| compound | system | theory | remark | result |
|---|---|---|---|---|
| reaction N2H4* → 2 NH2* on Ru(10-15) precovered with 2.2 tmm per nm² | 1.35 nm² cell, tmm: trimethylenemethane | r2SCAN+rVV10//rev-vdW-DF2 | the same calculation in rev-vdW-DF2 missed its lab check on clean surfaces' barriers; the layer has a lower arrangement that the search missed; counts from the reactant's rearranged layer; the search may have missed a lower arrangement of the layer | reverse activation barrier from the separately adsorbed products 3.10 eV; energy of the transition state less that on the clean surface, both relative to the gas 0.46 eV |
| Ru(PF₃)₂* → Ru(PF₃)* + PF₃* over CsCl-type RuSi(110) terminated by Ru and Si, Si precoverage 14.4 nm⁻² | supercell area of 0.97 nm² | rev-vdW-DF2 | this method missed its lab check on clean surfaces' barriers; an adsorbed state may be short-lived; the barrier may be too high, as the path starts above the reactants' lowest state; the surface itself rearranges | reverse activation barrier from the separately adsorbed products 1.24 eV |